Computed values

[HSE06 hybrid DFT] delafossite AgRhO2 in R-3m: calculated E_g^dir = 2.456 eV
[vdW-DF-cx] tetragonal LuNaSSe(100) surface in I41md, 11.2 Å thick layer: calculated E_g^dir = 2.179 eV